formula & case & theory & remark & molybdenum 3d5/2 electron binding energy below the Fermi level after calibration against a single experimental peak [eV] & molybdenum 3d5/2 core-electron binding energy shift (ΔCEBE) from the same level in the substrate [eV] & Mo 3d5/2 initial-state shift vs. the substrate line [eV] & core-hole screening contribution to the Mo 3d5/2 BE shift relative to the substrate signal [eV] \\
\hline
Mo(110), with half a layer of O in threefold hollows (2×1) & surface Mo atom (bonded to O and 10 Mo, and to O of the adsorbate; 1.1 Å below the adsorbate-free surface's top heavy atom; one of 4 alike) beside reacted H2O2 (split into 2 × OH (on Mo)), coverage 0.89 per nm² & r2SCAN ΔSCF on r2SCAN+rVV10 geometries & other products may be lower & 228.13 & 0.23 & 0.36 & -0.13 \\